First-principles data

We ran r2SCAN+DMFT at 600 K with a fixed double counting on NbFe3Ni12 (P4/mmm) and found that its sensitivity of the electrical resistivity to a factor-of-ten decrease in the assumed scattering rate is 9 %, its paramagnetic PF (DMFT, 600 K) is 2.0 μW/(cm K²) and its electronic contribution to the thermal conductivity of the paramagnetic phase at 600 K (DMFT) is 12.5 W m-1 K-1. When Sr2CuAs2O8 (C2/m) is calculated with r2SCAN+U, the thermal-conductivity-weighted median phonon mean free path Λ_50 at 300 K (Boltzmann transport, r2SCAN with Hubbard U) is 34.9 nm and the 4-phonon to total scattering rate ratio τ_4ph⁻¹/τ_tot⁻¹ for heat-carrying modes (phonon BTE, r2SCAN+U, 300 K) is 3.0 %.